DFT results

cyclo[C(CH$_{2}$CH$_{3}$)(O)CHCHCHCHCH](ads) + O(ads) → cyclo[C(CH$_{2}$CH$_{3}$)(O)CHCCHCHCH](ads) + OH(ads) on Ru(0001) was studied in RPBE//rev-vdW-DF2 (remark: not checked against measurements), where its reaction energy (each species adsorbed separately) equals 1.03 eV.